Computed values

BP (F-43m) with Si replacing 1.56% of the B atoms (6.7×10²⁰ cm⁻³), periodic array of neutral dopants, at the undoped r2SCAN lattice, no spin-orbit coupling; HSE06 on r²SCAN geometries (remark: this method missed its lab check); calculated Δ(E$_{C}$ − E$_{V}$) on doping for the host-like band edges -0.066 eV
the second transition state in the aqueous cleavage of the Si-O bond of Si(CF3)(OH)2-OSiH3 (a cluster model of a low-k film or a silane's monolayer) by OH⁻, 3 further explicit waters, etchant at 1 mol/L, associative path; at this point: Si-O breaks; ωB97M-V/SMD//B3LYP-D4; Si-O Wiberg bond order (bond to the leaving group) 0.18; IAO partial charge of the central Si 1.75 e; IAO-derived partial atomic charge on the O being displaced -1.03 e
decomposition of chemisorbed or physisorbed SiCl$_{3}$ to surface-bound SiCl$_{2}$ and Cl on Si/Ti-terminated Ti$_{5}$Si$_{3}$(0001); RPBE//rev-vdW-DF2 (remark: not checked against measurements; the program warned about an electronic state); ΔE of reaction with adsorbates at infinite separation -1.27 eV
interstitial H defect near the a-SiO$_{2}$/β-Ga$_{2}$O$_{3}$ interface with (010) orientation, 2.1 Å into the β-Ga2O3 from interface 2, bonded to 1 O at charge +1, bonded to 1 O at charge -1; HSE06 (remark: one site in one model; the H stays a proton, with its electrons on the stack's own atoms); total spin magnetisation in charge state -1 0.00 μ_B; shortest interatomic distance from the H atom to a bonded neighbour, O, charge state -1 0.985 Å; partial charge of the hydrogen atom from intrinsic atomic orbitals, charge state -1 0.38 e
amorphous In-Ga-O with In:Ga = 1:5, H atom (neighbours In at 1.78 Å (which has 4 O), In at 1.96 Å (5 O); nearest O at 2.29 and 2.45 Å) at interstitial H (charge -1; as H on metal; nearest metals In at 1.8 Å, In at 2.0 Å, Ga at 2.8 Å, Ga at 2.8 Å and In at 3.2 Å); HSE06 on r²SCAN geometries (remark: such values missed their lab check, which had only other elements; a learned potential made the glass; usually not the lowest form at this charge; includes a lasting rearrangement of the glass); ²H C_Q 0.060 MHz; η (EFG) 0.29
bare Ir(111) surface, surface Ir atom (bonded to 9 Ir, and to Si of the adsorbate; 0.1 Å above the adsorbate-free surface's top heavy atom) beside intact adsorbed SiH3, coverage 0.98 per nm²; RPBE ΔSCF on r²SCAN+rVV10 geometries (remark: its lab check passed, but had no case like this; at best metastable, as a reacted form is lower); Ir 4f7/2 binding energy (referenced to the Fermi level, calibrated to one measured line) 60.41 eV; Ir 4f7/2 relative binding energy (substrate line set to zero) -0.40 eV
Lu-substituted polar orthorhombic Hf$_{0.5}$Zr$_{0.5}$O$_{2}$ with Lu on 6.25% of cation sites and 1.56% of the O sites vacant to compensate it, clamped to the polar phase's (001) plane at -2% biaxial strain, in its own lowest orientation, one quasi-random Hf15Zr15Lu2O63 cell; r²SCAN+rVV10; mean Bader charge on Lu atoms 2.20 e; mean Bader charge on Hf atoms 2.73 e; mean Bader charge on Zr atoms 2.68 e; mean Bader charge on O atoms -1.36 e
amorphous Ga-Zn-O with Ga:Zn = 2:1, Ga atom (bonded to 5 O at 1.82 to 2.22 Å), defect-free, quenched sample 3; r2SCAN (remark: such values missed their lab check; a learned potential made the glass); ⁷¹Ga quadrupolar coupling constant C_Q -18.8 MHz; η (EFG) 0.82